## amorphous ternary oxide containing indium and gallium in a mole ratio of 1 to 5, Ga atom (bonded to 4 O; 3.60 Å from the defect) at an O vacancy holding one H (charge +1; as H on metal; the missing O was bonded to 1 In and 2 Ga; nearest metals Ga at 1.7 Å, In at 2.2 Å, Ga at 2.8 Å, Ga at 3.0 Å and Ga at 3.3 Å)
HSE06 on r2SCAN geometries results
remark: such values missed their lab check; a learned potential made the glass; includes a lasting rearrangement of the glass
quadrupole coupling C_Q of ⁷¹Ga: -22.7 MHz

## a-Ga2O3, Ga atom (bonded to 4 O; 3.12 Å from the defect) at interstitial H (charge -1; as a hydroxyl; nearest metals Ga at 2.5 Å, Ga at 2.6 Å, Ga at 3.1 Å, Ga at 3.1 Å and Ga at 3.2 Å)
LAK on r2SCAN geometries results
remark: such values missed their lab check; a learned potential made the glass; metals trap two of the electrons; includes a lasting rearrangement of the glass
quadrupole coupling C_Q of ⁷¹Ga: -20.0 MHz

## amorphous In-Ga-Zn-O (In:Ga:Zn = 1:1:4), Ga atom (bonded to 4 O; 3.94 Å from the defect) at interstitial H (charge -1; as a hydroxyl; nearest metals Zn at 2.3 Å, Zn at 2.5 Å, Zn at 2.5 Å, Zn at 2.6 Å and Zn at 2.9 Å)
LAK on r2SCAN geometries results
remark: such values missed their lab check; a learned potential made the glass; metals trap two of the electrons, and in HSE06 such forms are almost never as stable as charge +1; includes a lasting rearrangement of the glass
quadrupole coupling C_Q of ⁷¹Ga: 19.5 MHz

## amorphous ternary oxide containing indium and gallium in a mole ratio of 1 to 1, Ga atom (with a share of the trapped electrons; neighbours O at 1.86, 1.88 and 2.13 Å; nearest metal Ga at 2.58 Å; 1.56 Å from the defect) at an O vacancy holding one H (charge -1; as H on metal; the missing O was bonded to 1 In and 2 Ga; nearest metals Ga at 1.6 Å, Ga at 1.6 Å, In at 2.3 Å, In at 3.4 Å and Ga at 3.6 Å)
HSE06 on r2SCAN geometries results
remark: such values missed their lab check; a learned potential made the glass; metals trap two of the electrons, and in HSE06 such forms are almost never as stable as charge +1
quadrupole coupling C_Q of ⁷¹Ga: 36.0 MHz
field-gradient asymmetry η: 0.47

## amorphous In-Ga-Zn-O (In:Ga:Zn = 1:4:1), Ga atom (bonded to 5 O at 1.88 to 2.03 Å), quenched structure 8, no defects
DFT-r2SCAN results
remark: such values missed their lab check; a learned potential made the glass; the sign means little, as η is near 1
quadrupole coupling C_Q of ⁷¹Ga: -19.7 MHz
field-gradient asymmetry η: 0.99

## amorphous ternary oxide containing gallium and zinc in a mole ratio of 5 to 1, Ga atom (bonded to 4 O; to 5 O without the defect; 3.37 Å from the defect) at an O vacancy with one H 2.9 Å away (charge -1; as H on metal; the missing O was bonded to 3 Ga; the metals nearest to the vacant site are Ga at 1.6 Å, Ga at 1.6 Å, Ga at 2.1 Å, Ga at 3.4 Å and Ga at 3.4 Å)
HSE06 on r2SCAN geometries results
remark: such values missed their lab check; a learned potential made the glass; metals trap two of the electrons
quadrupole coupling C_Q of ⁷¹Ga: 17.0 MHz

## amorphous Ga-Zn oxide (Ga:Zn = 1:1), Ga atom (bonded to 4 O; 3.52 Å from the defect) at an O vacancy holding one H (charge -1; as H on metal; the missing O was bonded to 2 Ga and 1 Zn; nearest metals Ga at 1.8 Å, Ga at 1.8 Å, Zn at 2.4 Å, Zn at 3.0 Å and Zn at 3.3 Å)
LAK on r2SCAN geometries results
remark: such values missed their lab check; a learned potential made the glass; metals trap two of the electrons; the sign means little, as η is near 1
quadrupole coupling C_Q of ⁷¹Ga: 10.0 MHz

## amorphous ternary oxide containing gallium and zinc in a mole ratio of 1 to 2, Ga atom (bonded to 5 O; 3.64 Å from the defect) at an O vacancy (charge 0; the missing O was bonded to 1 Ga and 2 Zn; nearest metals Ga at 1.5 Å, Zn at 1.5 Å, Zn at 2.1 Å, Ga at 3.2 Å and Zn at 3.4 Å)
HSE06 on r2SCAN geometries results
remark: such values missed their lab check; a learned potential made the glass; the sign means little, as η is near 1
quadrupole coupling C_Q of ⁷¹Ga: -9.5 MHz

## amorphous In-Ga-Zn-O (In:Ga:Zn = 5:1:3), Ga atom (bonded to 4 O; 2.30 Å from the defect) at interstitial H (charge +1; as a hydroxyl; nearest metals Ga at 2.3 Å, In at 2.5 Å, Ga at 2.8 Å, In at 2.9 Å and Zn at 3.0 Å)
HSE06 on r2SCAN geometries results
remark: such values missed their lab check; a learned potential made the glass; includes a lasting rearrangement of the glass
quadrupole coupling C_Q of ⁷¹Ga: 23.2 MHz

## amorphous In-Ga-Zn-O (In:Ga:Zn = 1:3:2), Ga atom (bonded to 4 O at 1.82 to 1.86 Å) (the highest in coupling of 3 such), quenched structure 8, no defects
DFT-r2SCAN results
remark: such values missed their lab check; a learned potential made the glass
quadrupole coupling C_Q of ⁷¹Ga: 15.9 MHz
field-gradient asymmetry η: 0.24

## amorphous ternary oxide containing gallium and zinc in a mole ratio of 2 to 1, Ga atom (bonded to 4 O; 2.54 Å from the defect) at interstitial H (charge -1; as H on metal; nearest metals Ga at 1.6 Å, Ga at 2.5 Å, Zn at 2.6 Å, Ga at 2.9 Å and Ga at 3.1 Å)
LAK on r2SCAN geometries results
remark: such values missed their lab check; a learned potential made the glass; usually not the lowest form at this charge
quadrupole coupling C_Q of ⁷¹Ga: -15.2 MHz

## low-density a-InGaZnO4 model with ρ = 4.75 g·cm⁻³, Ga atom (bonded to 4 O; 3.48 Å from the defect) at an O vacancy holding two H (charge 0; as two H on metals; the missing O was bonded to 2 In, 1 Ga and 1 Zn; nearest metals In at 2.0 Å, Ga at 2.3 Å, Zn at 2.6 Å, In at 2.6 Å and Zn at 3.5 Å)
LAK on r2SCAN geometries results
remark: such values missed their lab check; a learned potential made the glass; includes a lasting rearrangement of the glass
quadrupole coupling C_Q of ⁷¹Ga: -26.2 MHz

## amorphous In-Ga oxide (In:Ga = 1:2), Ga atom (bonded to 5 O; 2.34 Å from the defect) at interstitial H (charge +1; as a hydroxyl; nearest metals Ga at 2.3 Å, Ga at 2.4 Å, In at 2.5 Å, Ga at 3.0 Å and In at 3.0 Å)
LAK on r2SCAN geometries results
remark: such values missed their lab check; a learned potential made the glass
quadrupole coupling C_Q of ⁷¹Ga: 15.7 MHz

## amorphous In-Ga oxide (In:Ga = 2:1), Ga atom (bonded to 5 O at 1.84 to 2.00 Å), defect-free, quenched sample 7
HSE06 on r2SCAN geometries results
remark: such values missed their lab check; a learned potential made the glass
quadrupole coupling C_Q of ⁷¹Ga: 9.0 MHz

## amorphous In-Ga-Zn oxide (In:Ga:Zn = 2:3:1), Ga atom (bonded to 4 O at 1.79 to 1.88 Å), defect-free, quenched sample 7
HSE06 on r2SCAN geometries results
remark: such values missed their lab check; a learned potential made the glass
quadrupole coupling C_Q of ⁷¹Ga: -18.2 MHz

## amorphous In-Ga-Zn-O (In:Ga:Zn = 3:1:2), Ga atom (bonded to 4 O; 3.53 Å from the defect) at an O vacancy holding one H (charge -1; as H on metal; the missing O was bonded to 1 In and 2 Zn; nearest metals Zn at 1.8 Å, Zn at 2.0 Å, In at 2.1 Å, In at 3.3 Å and Ga at 3.4 Å)
HSE06 on r2SCAN geometries results
remark: such values missed their lab check; a learned potential made the glass; it may ionize in a larger cell; metals trap two of the electrons, and in HSE06 such forms are almost never as stable as charge +1
quadrupole coupling C_Q of ⁷¹Ga: 12.9 MHz